DFT results

a-InGaZnO$_{4}$ (cooling rate 3 K/ps), Zn atom (bonded to 4 O; 3.55 Å from the defect) at an O vacancy (charge 0; the missing O was bonded to 2 Ga and 1 Zn; nearest metals Ga at 1.4 Å, Zn at 1.4 Å, Ga at 2.1 Å, Zn at 3.5 Å and Zn at 3.6 Å) / r²SCAN (remark: not checked against measurements; a learned potential made the glass; with the core hole its sign may differ) / initial-state Zn 1s binding-energy shift (relative to its element's mean in the defect-free film) -0.07 eV / initial-state Zn 1s binding-energy shift (relative to the same atom without the defect) -0.21 eV
amorphous InZnO_x (In/Zn = 1/3), Zn atom (bonded to 4 O; 2.95 Å from the defect) at an O vacancy holding one H (charge -1; as H on metal; the missing O was bonded to 4 Zn; nearest metals Zn at 1.3 Å, Zn at 1.7 Å, Zn at 1.7 Å, Zn at 2.8 Å and In at 3.3 Å) / r²SCAN (remark: not checked against measurements; a learned potential made the glass; it may ionize in a larger cell; metals trap two of the electrons, and in HSE06 such forms are almost never as stable as charge +1; includes a lasting rearrangement of the glass; without the cell's charged background, about 0.2 eV higher per unit of positive charge; with the core hole its sign may differ) / initial-state Zn 1s binding-energy shift (relative to its element's mean in the defect-free film) -0.37 eV / initial-state Zn 1s binding-energy shift (relative to the same atom without the defect) -0.07 eV
amorphous multicomponent oxide with In, Ga and Zn cations in a mole ratio of 1:3:6, Zn atom (bonded to 4 O; to 5 O without the defect; 3.15 Å from the defect) at interstitial H (charge -1; as a hydroxyl; nearest metals Zn at 2.5 Å, Zn at 2.6 Å, Zn at 2.7 Å, Ga at 2.8 Å and Ga at 2.8 Å) / r²SCAN (remark: not checked against measurements; a learned potential made the glass; metals trap two of the electrons, and in HSE06 such forms are almost never as stable as charge +1; without the cell's charged background, about 0.2 eV higher per unit of positive charge; with the core hole its sign may differ) / initial-state Zn 1s binding-energy shift (relative to its element's mean in the defect-free film) 0.41 eV / initial-state Zn 1s binding-energy shift (relative to the same atom without the defect) 0.28 eV
amorphous multicomponent oxide with In, Ga and Zn cations in a mole ratio of 2:1:1, Zn atom (neighbours O at 1.89, 1.96, 2.03 and 2.20 Å; nearest metal Zn at 2.76 Å), defect-free, quenched sample 4 / r²SCAN (remark: not checked against measurements; a learned potential made the glass) / initial-state Zn 1s binding-energy shift (relative to its element's mean in the defect-free film) 0.07 eV
amorphous multicomponent oxide with In, Ga and Zn cations in a mole ratio of 1:1:4, Zn atom (bonded to 5 O; to 4 O without the defect; 3.77 Å from the defect) at interstitial H (charge -1; as H on metal; nearest metals Ga at 1.5 Å, Ga at 2.3 Å, Zn at 2.5 Å, Zn at 3.0 Å and Ga at 3.1 Å) / r²SCAN (remark: not checked against measurements; a learned potential made the glass; usually not the lowest form at this charge; without the cell's charged background, about 0.2 eV higher per unit of positive charge; with the core hole its sign may differ) / initial-state Zn 1s binding-energy shift (relative to its element's mean in the defect-free film) -0.50 eV / initial-state Zn 1s binding-energy shift (relative to the same atom without the defect) -0.43 eV
amorphous GaZnO_x (Ga/Zn = 1/5), Zn atom (bonded to 4 O; 3.53 Å from the defect) at an O vacancy holding one H (charge +1; as H on metal; the missing O was bonded to 4 Zn; nearest metals Zn at 1.8 Å, Zn at 1.9 Å, Zn at 1.9 Å, Zn at 2.7 Å and Ga at 3.8 Å) / r²SCAN (remark: not checked against measurements; a learned potential made the glass; without the cell's charged background, about 0.2 eV higher per unit of positive charge; with the core hole its sign may differ) / initial-state Zn 1s binding-energy shift (relative to its element's mean in the defect-free film) 0.03 eV / initial-state Zn 1s binding-energy shift (relative to the same atom without the defect) 0.06 eV
amorphous multicomponent oxide with In, Ga and Zn cations in a mole ratio of 4:2:3, Zn atom (bonded to 4 O; 3.70 Å from the defect) at interstitial H (charge -1; as a hydroxyl; nearest metals Zn at 2.3 Å, Zn at 2.3 Å, Zn at 2.5 Å, In at 2.7 Å and In at 3.1 Å) / r²SCAN (remark: not checked against measurements; a learned potential made the glass; it may ionize in a larger cell; metals trap two of the electrons, and in HSE06 such forms are almost never as stable as charge +1; without the cell's charged background, about 0.2 eV higher per unit of positive charge; with the core hole its sign may differ) / initial-state Zn 1s binding-energy shift (relative to its element's mean in the defect-free film) 0.39 eV / initial-state Zn 1s binding-energy shift (relative to the same atom without the defect) 0.08 eV
amorphous InZnO_x (In/Zn = 1/1), Zn atom (neighbours O at 1.89, 1.91, 2.16 and 2.36 Å; H at 1.88 Å; nearest metal In at 3.17 Å; 1.86 Å from the defect) at an O vacancy holding one H (charge +1; as H on metal; the missing O was bonded to 1 In and 3 Zn; nearest metals Zn at 1.9 Å, In at 1.9 Å, Zn at 2.1 Å, Zn at 2.6 Å and Zn at 3.3 Å) / r²SCAN (remark: not checked against measurements; a learned potential made the glass; without the cell's charged background, about 0.2 eV higher per unit of positive charge; with the core hole its sign may differ) / initial-state Zn 1s binding-energy shift (relative to its element's mean in the defect-free film) 0.41 eV / initial-state Zn 1s binding-energy shift (relative to the same atom without the defect) 0.58 eV
amorphous In-Ga-Zn oxide (In:Ga:Zn = 5:1:6), Zn atom (bonded to 4 O; to 5 O without the defect; 2.36 Å from the defect) at an O vacancy holding one H (charge +1; as H on metal; the missing O was bonded to 1 In and 3 Zn; nearest metals Zn at 1.8 Å, In at 2.1 Å, Zn at 2.4 Å, Zn at 2.4 Å and In at 3.6 Å) / r²SCAN (remark: not checked against measurements; a learned potential made the glass; without the cell's charged background, about 0.2 eV higher per unit of positive charge; with the core hole its sign may differ) / initial-state Zn 1s binding-energy shift (relative to its element's mean in the defect-free film) 0.25 eV / initial-state Zn 1s binding-energy shift (relative to the same atom without the defect) 0.55 eV
amorphous multicomponent oxide with In, Ga and Zn cations in a mole ratio of 5:1:3, Zn atom (bonded to 5 O; 3.30 Å from the defect) at interstitial H (charge +1; as a hydroxyl; nearest metals Zn at 2.3 Å, In at 2.6 Å, In at 2.7 Å, In at 2.7 Å and Zn at 3.0 Å) / r²SCAN (remark: not checked against measurements; a learned potential made the glass; without the cell's charged background, about 0.2 eV higher per unit of positive charge; with the core hole its sign may differ) / initial-state Zn 1s binding-energy shift (relative to its element's mean in the defect-free film) 0.09 eV / initial-state Zn 1s binding-energy shift (relative to the same atom without the defect) 0.06 eV
amorphous InZnO_x (In/Zn = 5/1), Zn atom (bonded to 4 O; 3.74 Å from the defect) at interstitial H (charge -1; as a hydroxyl; nearest metals In at 2.4 Å, In at 2.7 Å, In at 2.7 Å, In at 2.7 Å and In at 2.8 Å) / r²SCAN (remark: not checked against measurements; a learned potential made the glass; it may ionize in a larger cell; metals trap two of the electrons, and in HSE06 such forms are almost never as stable as charge +1; without the cell's charged background, about 0.2 eV higher per unit of positive charge; with the core hole its sign may differ) / initial-state Zn 1s binding-energy shift (relative to its element's mean in the defect-free film) 0.03 eV / initial-state Zn 1s binding-energy shift (relative to the same atom without the defect) 0.37 eV
amorphous multicomponent oxide with In, Ga and Zn cations in a mole ratio of 2:1:3, Zn atom (bonded to 5 O; 3.11 Å from the defect) at an O vacancy (charge 0; the missing O was bonded to 1 In and 2 Zn; nearest metals In at 1.2 Å, Zn at 2.3 Å, Zn at 2.4 Å, In at 3.0 Å and Zn at 3.1 Å) / r²SCAN (remark: not checked against measurements; a learned potential made the glass; includes a lasting rearrangement of the glass; with the core hole its sign may differ) / initial-state Zn 1s binding-energy shift (relative to its element's mean in the defect-free film) -0.62 eV / initial-state Zn 1s binding-energy shift (relative to the same atom without the defect) 0.21 eV
amorphous In-Ga-Zn oxide (In:Ga:Zn = 1:3:2), Zn atom (bonded to 4 O; 2.39 Å from the defect) at interstitial H (charge +1; as a hydroxyl; nearest metals Ga at 2.3 Å, Zn at 2.4 Å, Zn at 2.7 Å, Zn at 2.7 Å and Ga at 3.2 Å) / r²SCAN (remark: not checked against measurements; a learned potential made the glass; without the cell's charged background, about 0.2 eV higher per unit of positive charge; with the core hole its sign may differ) / initial-state Zn 1s binding-energy shift (relative to its element's mean in the defect-free film) 0.43 eV / initial-state Zn 1s binding-energy shift (relative to the same atom without the defect) 0.47 eV
amorphous In-Ga-Zn oxide (In:Ga:Zn = 1:1:2), Zn atom (bonded to 4 O; 2.59 Å from the defect) at an O vacancy (charge 0; the missing O was bonded to 2 In and 2 Zn; nearest metals Zn at 1.7 Å, In at 1.8 Å, In at 2.5 Å, Zn at 2.6 Å and Zn at 3.5 Å) / r²SCAN (remark: not checked against measurements; a learned potential made the glass; with the core hole its sign may differ) / initial-state Zn 1s binding-energy shift (relative to its element's mean in the defect-free film) 0.14 eV / initial-state Zn 1s binding-energy shift (relative to the same atom without the defect) 0.12 eV
amorphous InZnO_x (In/Zn = 1/5), Zn atom (bonded to 5 O; to 4 O without the defect; 2.44 Å from the defect) at interstitial H (charge +1; as a hydroxyl; nearest metals Zn at 2.4 Å, Zn at 2.4 Å, Zn at 2.4 Å, Zn at 2.5 Å and Zn at 2.5 Å) / r²SCAN (remark: not checked against measurements; a learned potential made the glass; without the cell's charged background, about 0.2 eV higher per unit of positive charge; with the core hole its sign may differ) / initial-state Zn 1s binding-energy shift (relative to its element's mean in the defect-free film) 0.30 eV / initial-state Zn 1s binding-energy shift (relative to the same atom without the defect) 0.04 eV
amorphous GaZnO_x (Ga/Zn = 1/2), Zn atom (bonded to 4 O; 3.44 Å from the defect) at an O vacancy holding one H (charge -1; as H on metal; the missing O was bonded to 1 Ga and 3 Zn; nearest metals Zn at 1.5 Å, Zn at 1.6 Å, Zn at 1.8 Å, Zn at 2.0 Å and Zn at 3.3 Å) / r²SCAN (remark: not checked against measurements; a learned potential made the glass; metals trap two of the electrons, and in HSE06 such forms are almost never as stable as charge +1; without the cell's charged background, about 0.2 eV higher per unit of positive charge; with the core hole its sign may differ) / initial-state Zn 1s binding-energy shift (relative to its element's mean in the defect-free film) -0.64 eV / initial-state Zn 1s binding-energy shift (relative to the same atom without the defect) -0.24 eV